Computed values

DFT-LDA predicts that an atomically thin sheet of CdSn3O4 [No. 38] (2 monolayers) (remark: doubtful) has an ionisation energy of 5.2 eV.

DFT (PBEsol) predicts that the Al_Ge defect (site 3 of 3) in ordered Ge1.5Si1.5N4 [No. 9] (1 of 6 replaced) (remark: doubtful: it includes the strain energy of another functional's geometry) has a substitution energy of -1.3 eV.

DFT (PBE) gives the (010) surface plane of orthorhombic magnesium silicon nitride [No. 33] (6.5 Å thick film) an ionisation energy of 5.4 eV.

DFT (PBE) predicts that the neutral O_i defect in ZrTa4C5 [No. 87] (vs. pure elements, 30 atoms/cell) (remark: doubtful: it includes the strain energy of another functional's geometry) has an energy of formation of 2.1 eV.